| crystal | symmetry | functional | mean energy of a set of vacancies [eV] |
|---|---|---|---|
| Cu5FeSc6 | Immm | r²SCAN | 1.24 |
| BaCuSi | P213 | r²SCAN | 1.32 |
| CoFe2Sn3 | Cmmm | r²SCAN | 0.66 |
| Co3Si5Zr2 | Ibam | r²SCAN | 1.73 |